First-principles data

With r²SCAN+rVV10, we obtain for monoclinic InSCl [P2₁/c] an elastic stiffness C11 of 25.3 GPa, an elastic stiffness C12 of 16.3 GPa, an elastic stiffness C13 of 13.3 GPa, an elastic stiffness C22 of 100 GPa, an elastic stiffness C23 of 25.1 GPa and an elastic stiffness C33 of 58.9 GPa.